DFT (PBE) gives a neutral gallium interstitial in gallium monophosphide (#166) (28-atom cell, Ga-rich growth conditions) (remark: doubtful: it includes the strain energy of another functional's geometry) a ΔE<sub>f</sub> of 3.30 eV.

PW91 gives a neutral germanium-site vacancy in α-quartz germanium(IV) oxide (27-atom cell, O-rich growth conditions) (remark: doubtful: it includes the strain energy of another functional's geometry) a ΔE<sub>f</sub> of 6.46 eV.

r2SCAN meta-GGA gives a neutral indium interstitial in chalcopyrite copper indium selenide (32-atom supercell, elemental reference states) (remark: doubtful: it includes the strain energy of another functional's geometry) a ΔE<sub>f</sub> of 2.91 eV.

PET-OMAD-S (machine-learned potential) gives a neutral nickel antisite on the ruthenium site in NiRu (#166) (32-atom cell, Ru-rich growth conditions) a ΔE<sub>f</sub> of -0.65 eV.

PET-OMAD-S (machine-learned potential) gives a neutral Si vacancy (site 4 of 4) in TiTaSi4 (Amm2) (30-atom cell, from the pure elements) a ΔE<sub>f</sub> of 1.07 eV.

MACE-MPA-0 (machine-learned potential) predicts that a neutral V vacancy (next to 4 C and 2 N) in V4C3N (Pm-3m) (32-atom cell, from the pure elements) has a ΔE<sub>f</sub> of 3.57 eV.

DFT (PBEsol) gives a neutral tantalum-site vacancy in gamma′-Co<sub>3</sub>Ta (32-atom cell, Co-rich growth conditions) a ΔE<sub>f</sub> of 3.65 eV.

DFT (PBE) predicts that a neutral antimony antisite on the phosphorus site in In<sub>3</sub>PSb<sub>2</sub> (#156) (24-atom supercell, elemental reference states) has a ΔE<sub>f</sub> of -0.03 eV.

PET-OMat-S (machine-learned potential) predicts that a neutral Cu interstitial in TiSi3C4 (R3m) (32-atom cell, from the pure elements) has a ΔE<sub>f</sub> of 2.65 eV.

DFT (PBEsol) predicts that a neutral iodine-site vacancy in K<sub>3</sub>ClI<sub>2</sub> (#12) (+2.4% biaxial strain in the (11-20) plane of the ordered structure, 24-atom supercell, referenced to the pure elements) has a ΔE<sub>f</sub> of 3.68 eV.

PBE+D3 gives neutral lithium at an interstitial site in Al<sub>2</sub>B<sub>4</sub>PN<sub>5</sub> (#21) (24-atom supercell, elemental reference states) (remark: doubtful: it includes the strain energy of another functional's geometry) a ΔE<sub>f</sub> of 3.02 eV.

r²SCAN+rVV10 predicts that a neutral selenium antisite on the tellurium site in Ga<sub>2</sub>In<sub>2</sub>Se<sub>3</sub>Te (#1) (+1% biaxial strain in the (100) plane of the ordered structure, 32-atom supercell, referenced to the pure elements) has a ΔE<sub>f</sub> of -0.44 eV.

DFT (PBE) gives a neutral sulfur antisite on the tellurium site in ordered PbS<sub>0.5</sub>Te<sub>0.5</sub> (#166) (28-atom supercell, elemental reference states) a ΔE<sub>f</sub> of -0.13 eV.

DFT-LDA predicts that a neutral germanium-site vacancy in GeSi<sub>2</sub> (#44) (30-atom cell, Si-rich growth conditions) (remark: doubtful: it includes the strain energy of another functional's geometry) has a ΔE<sub>f</sub> of 3.74 eV.

rev-vdW-DF2 gives a neutral molybdenum-site vacancy (next to 6 Te) in MoSeTe (#187) (24-atom supercell, elemental reference states) a ΔE<sub>f</sub> of 2.67 eV.

DFT (PBE) gives a neutral Ti vacancy in TiP2S6 (Fdd2) (36-atom cell, from the pure elements) (remark: doubtful: it includes the strain energy of another functional's geometry) a ΔE<sub>f</sub> of 6.59 eV.

DFT (PBEsol) predicts that a neutral Ge vacancy in β-MoGe2 (I4/mmm) (27-atom cell, Ge-rich) (remark: doubtful: it includes the strain energy of another functional's geometry) has a ΔE<sub>f</sub> of 2.31 eV.

SevenNet-l3i5 (machine-learned potential) predicts that a neutral ruthenium-site vacancy in Ru<sub>2</sub>LaSi<sub>2</sub> (#139) (25-atom supercell, elemental reference states) has a ΔE<sub>f</sub> of 1.76 eV.

r2SCAN meta-GGA predicts that a neutral copper-site vacancy in HgCuBa<sub>2</sub>S<sub>4</sub> (#123) (32-atom supercell, elemental reference states) has a ΔE<sub>f</sub> of 0.91 eV.

DFT (PBEsol) gives a neutral silicon interstitial in Ge<sub>5</sub>Si (#44) ((001) biaxial strain ε = -0.75%, 54-atom cell, Ge-rich limit) (remark: doubtful) a ΔE<sub>f</sub> of 3.30 eV.

DFT (PBEsol) predicts that a neutral Ga-on-Pd antisite in Pd3Ga7 (Im-3m) (40-atom cell, Ga-rich) has a ΔE<sub>f</sub> of 0.16 eV.

DFT (PBEsol) gives a neutral Ga interstitial in AlGaIn₂N₄ (I-4) (32-atom cell, from the pure elements) (remark: doubtful: it includes the strain energy of another functional's geometry) a ΔE<sub>f</sub> of 5.96 eV.

optB88-vdW gives a neutral Si vacancy (9-fold site) in NbReSi (P31m) (27-atom cell, from the pure elements) (remark: doubtful: it includes the strain energy of another functional's geometry) a ΔE<sub>f</sub> of 1.76 eV.

DFT (PBE) predicts that a neutral silicon antisite on the germanium site (site 2 of 2) in Si<sub>2</sub>CGe (#156) (32-atom supercell, elemental reference states) (remark: doubtful: it includes the strain energy of another functional's geometry) has a ΔE<sub>f</sub> of -0.41 eV.